Calculated properties

We ran LDA on perovskite SrSnO3 (stress-free, space group Pnma, pseudocubic axes a ≤ b ≤ c, single domain at 0 K and fixed strain) and found that its min. principal dielectric constant (static) is 14.8, its middle eigenvalue of ε_static is 16.4 and its ε_static (largest eigenvalue) is 16.8.
We ran scalar-relativistic r2SCAN on an isolated pair of neutral Pt and Au atoms (lowest electronic state found, relative to the separate atoms) (remark: not checked against measurements) and found that its energy relative to the separated atoms at R = 0.45 Å is 8063.2 eV, its energy relative to the separated atoms at R = 0.5 Å is 5590.0 eV, its energy relative to the separated atoms at R = 0.6 Å is 2888.9 eV, its energy relative to the separated atoms at R = 0.7 Å is 1609.6 eV, its energy relative to the separated atoms at R = 0.8 Å is 934.7 eV and its energy relative to the separated atoms at R = 0.9 Å is 559.8 eV.
When the band of the scissor of OH2 bonded to Zn (4 modes per cell) on hydroxylated wz-ZnO(10-10) (surface densities in nm⁻²: terminal OH 3.0, bridging OH 3.0, H2O 3.0) (1.3 nm² supercell) is calculated with rev-vdW-DF2 (remark: not checked against measurements), the integrated IR absorption intensity per cell, polarised along the surface normal is 2.1 km/mol.
When gaseous SiH2=NH (name: silanimine) is calculated with binary-encounter-Bethe (BEB) theory on Hartree-Fock orbitals with an ωB97M-V threshold (remark: not checked against measurements), the σ_ion (total, electron impact, 10 eV) is 0.0167 Å², the σ_ion (total, electron impact, 12 eV) is 0.399 Å², the σ_ion (total, electron impact, 15 eV) is 1.15 Å², the σ_ion (total, electron impact, 20 eV) is 2.58 Å², the σ_ion (total, electron impact, 30 eV) is 4.59 Å² and the σ_ion (total, electron impact, 50 eV) is 6.07 Å².
When an added Na atom in organosilicate glass (SiCOH), methyl-to-silicon ratio 2:3 (total cell charge 0, mean over cells of the lowest-energy site) is calculated with HSE06 on r2SCAN geometries (remark: not checked against measurements; the glass is a bond-switching model; charge or spin leaves the guest in some cells; an electronic state is unsure), the solution energy relative to a free Na atom is 0.14 eV.
We ran PBE0-D3(BJ) on the gas-phase reaction ZrBr4 + H2S → ZrBr3(SH) + HBr and found that its magnitude of the imaginary frequency at the transition state is 84 cm^-1, its RTS(S-H) for bond breaking is 1.937 Å, its RTS(Zr-Br) for bond breaking is 3.059 Å, its d(Br-H) of the forming bond in the transition state is 1.524 Å and its d(Zr-S) of the forming bond in the transition state is 2.525 Å.
When the reaction Ru(C2H5)Cp(CO)* → Ru(C2H5)(CO)* + (Cp)* on Ru(0001) is calculated with rev-vdW-DF2 (remark: this method missed its lab check; DFT didn't follow the whole path), the activation energy from the adsorbed reactant is 0.56 eV.
We ran r2SCAN on W substituting for Cu at the (101)[010] symmetric tilt grain boundary in θ-CuAl2 (4.34 solute atoms per nm²) (remark: a lower structure of the clean boundary exists; the solute changed the boundary's structure) and found that its minimum W-Al distance is 2.44 Å, its minimum W-Cu distance is 2.69 Å, its Bader-analysis charge state of the tungsten solute (negative = electrons gained) is -4.38 e and its solute-induced expansion normal to the boundary (relative to the clean boundary) is 0.49 Å.
We ran RPBE on the Σ51 (551)[1-10] symmetric tilt grain boundary in rock-salt ZrN (remark: not checked against measurements) and found that its ideal work of separation is 2.82 J/m2.
We ran r2SCAN+rVV10 on SF6 on a Si(100)-(2×1) slab whose dimer atoms each carry one Cl (coverage 0.85 × 10¹⁴ cm⁻², molecular state) and found that its surface deformation energy is 0.00 eV, its adsorbate distortion energy is 0.00 eV, its E_int between the deformed adsorbate and surface is -0.19 eV and its non-local van der Waals contribution to the adsorption energy is -0.15 eV.
When an isolated system of one neutral nickel atom and one neutral indium atom (lowest electronic state found, relative to the separated-atom limit) is calculated with scalar-relativistic Hartree-Fock (remark: not checked against measurements), the energy relative to the separated atoms at R = 0.7 Å is 631.5 eV, the energy relative to the separated atoms at R = 0.8 Å is 386.3 eV, the energy relative to the separated atoms at R = 0.9 Å is 245.4 eV, the energy relative to the separated atoms at R = 1 Å is 158.0 eV, the energy relative to the separated atoms at R = 1.1 Å is 102.8 eV and the energy relative to the separated atoms at R = 1.2 Å is 66.74 eV.
We ran rev-vdW-DF2 on an ordered monolayer of the carboxylic acid C5H10O2 (R-COOH → RCOO* + H*, R = butyl, H* on a surface anion) on bare m-HfO2(-111) surface (Γ = 4.58 molecules nm⁻², 2/cell) (remark: this kind of calculation missed its lab check; such changes were mostly too negative) and found that its ΔΦ (vacuum level shift, no band bending) is -1.56 eV.
When an O vacancy in amorphous In-Zn oxide (In:Zn = 1:1) (mean over sites) is calculated with HISS (remark: a learned potential made the glass; not checked against measurements; leaves out sites that trap nothing, so probably too deep for the whole film; some of its traps are shallow in r2SCAN, and may ionise in a larger cell), the (0/+2) level's depth below the conduction band minimum is 0.01 eV, the +2/0 defect level depth below the conduction band edge (positive = below EC), after any hop to a lower-energy site in each charge state is -0.13 eV and the Ec − Et(+2/0), both charges kept at one site is 0.18 eV.
When the aqueous cleavage of the Si-O bond of Si(CH3)3-OSiH3 (a cluster model of a low-k organosilicate) by water (helped by acetic acid) (3 more waters included explicitly, 1 mol dm⁻³ etchant, proceeds directly with no adduct) is calculated with r2SCAN-D4/SMD//B3LYP-D4 (remark: this method missed its lab check), the relative Gibbs energy of the pre-reactive complex (25 °C, separated reactants as zero) is 21.8 kJ mol⁻¹, the Gibbs energy of the transition state relative to the separated reactants (Si-O forms, Si-O breaks and H transfer, 25 °C) is 103.1 kJ/mol and the ΔGPC relative to isolated reactants (T = 25 °C) is 30.1 kJ mol⁻¹.
When cleavage of the HfF–NH3 bond in gas-phase HfF(NH3) is calculated with B2GP-PLYP-D3(BJ)//ωB97X-D3(BJ) (remark: not checked against measurements), the bond strength (BDE, 0 K) is 0.96 eV.
When NH2/Mo3Si(110) (Si-terminated) is calculated with rev-vdW-DF2 (remark: this method missed its lab check), the formation energy referenced to gas-phase NH3 and H2 is -0.87 eV.
When the reaction MeSH → SMe* + H* (by S-H scission; MeSH = methanethiol) on bare W(110) (1.13 nm² cell) is calculated with optB88-vdW//r2SCAN+rVV10 (remark: not checked against measurements), the reaction energy with the products still adsorbed, referenced to the separated reactants is -3.04 eV.
We ran r2SCAN on an O atom (bonded to 3 In; 3.55 Å from the defect) at interstitial H (charge +1; as a hydroxyl; nearest metals In at 2.4 Å, Zn at 2.5 Å, In at 2.6 Å, Zn at 2.9 Å and In at 3.2 Å) in amorphous indium zinc oxide with an atomic In:Zn ratio of 5:1 (remark: not checked against measurements; a learned potential made the glass; without the cell's charged background, about 0.2 eV higher per unit of positive charge; with the core hole its sign may differ) and found that its initial-state contribution to the O 1s binding energy shift from the average over O atoms in the defect-free film is -0.35 eV and its initial-state ΔBE(O 1s) vs. the same atom without the defect is 0.15 eV.
When an isolated system of one neutral selenium atom and one neutral antimony atom (for the lowest state found, signed by the polarity of the antimony end) is calculated with scalar-relativistic r2SCAN, the μ at 2.2 Å separation is 1.35 D.
We ran HSE06-D3(BJ)//r2SCAN+rVV10 with a ωB97M-V cluster correction on the reaction SiH2(g) → SiH2* (addition to dangling bonds; the Si atom bridges the two sites) at two bonded surface atoms (bare Ge and bare Ge) on H/Si(110) surface, H-covered everywhere but the reaction site (surface cell area 1.25 nm²) (remark: not checked against measurements; a structure isn't fully relaxed) and found that its overall reaction energy, from the separated reactants to the product is -2.70 eV.
We ran HSE06 on an interstitial aluminum atom in diamond (C) (in the q = -1 charge state) (remark: from a small supercell, whose images affect the defect strongly) and found that its 4th shortest Al–C interatomic distance is 1.88 Å, its Al–C stretching force constant for the 4th nearest C atom is 14.1 eV/Å², its 5th shortest Al–C interatomic distance is 1.88 Å and its Al–C stretching force constant for the 5th nearest C atom is 15.0 eV/Å².
When the Fe(CO) + NO⁺ product channel in the gas-phase dissociation of Fe(CO)(NO)⁺ is calculated with ωB97M-V//ωB97X-D3(BJ) (remark: not checked against measurements; the double hybrid and the other functionals disagree; a ground state's spin is unsure; spin-contaminated), the energy change on dissociation at 0 K is 4.52 eV.
We ran r2SCAN+rVV10 on Zn adatom on free-standing DV-graphene (at the preferred binding site) and found that its vertical distance from the sheet midplane is 0.01 Å, its q_Bader(Zn) is 0.97 e, its Hirshfeld atomic spin moment, Zn is 0.00 μ_B, its spin moment of the whole cell (N↑ − N↓) is 0 μ_B and its shortest Zn-C distance is 1.92 Å.
We ran ωB97M-V/C-PCM//B3LYP-D4 on the aqueous-phase F⁻ attack that cleaves the Si–N bond of the SiN_x model cluster SiF3-NHSiH3 (no further explicit waters, etchant at 1 mol/L, associative path) (remark: this method missed its lab check; no saddle was found, so a constrained structure stands in for it; with so few waters the separated reactants lie too high, so the etchant seems too reactive) and found that its G_rel(TS2) at 25 °C (Si–N bond rupture, isolated reactants = 0) is 99.8 kJ mol⁻¹.